1. CrB-type molybdenum monoboride, (100) in-plane biaxial strain of +1%: r²SCAN first-shell B bond distance (max.) 1.862 Å, lattice strain Δd/d_0 of the (100) planes -0.694 %
2. BaBF5 (#31), (001) in-plane biaxial strain of +0.5%: HSE first-shell B bond distance (max.) 1.415 Å
3. MnBAsO (Pmc21), at 3 GPa: GGA-PBEsol first-shell B bond distance (max.) 1.384 Å, relative volume variation -4.644 %
4. C17H22B10 (P-1), at 2 GPa: HSE06+D3 first-shell B bond distance (max.) 1.183 Å, relative volume variation -11.46 %